Simulation summary

α-cristobalite SiO2(101) with 4.9 × 10¹⁴ OCH3 cm⁻², etch step (*O)3Si(OCH3) + H2O(g) → (*O)3Si(OH) + CH3OH(g) (H2O replacing OCH3), 1.63 nm² cell by HSE06-D3(BJ)//r2SCAN+rVV10 -> lowest unoccupied energy level of the slab relative to vacuum after the reaction step and removal of any gaseous product -0.68 eV